First-principles data

Task: estimate the HISS result for V_O with added N near the a-SiO₂/a-InGaZnO₄ interface (model 2) (6.6 angstroms inside the InGaZnO₄ (amorphous) from interface 1) (remark: one site in one model; a metastable level in HSE06; the glass itself may hold the carrier; includes a wider rearrangement of the stack; an unsure charge correction; the same calculation in HSE06 missed its lab check).
Answer: (+4/+3) charge transition level above the VBM of amorphous InGaZnO₄ 2.87 eV

Q: What does TASK give for O interstitial near the amorphous Al₂O₃/amorphous InGaZnO₄ interface (2.3 Å into the amorphous Al2O3 from interface 1, bonded to 1 Al + 1 In + 1 O at charge +1, bonded to 2 Al + 1 In at charge -2) (remark: one site in one model; one charge is only metastable; the glass itself may hold the carrier; includes a wider rearrangement of the stack; not converged with the cell's size; the same calculation in HSE06 missed its lab check)?
A: The (+1/0) charge transition level above the VBM of amorphous InGaZnO₄ is 0.06 eV.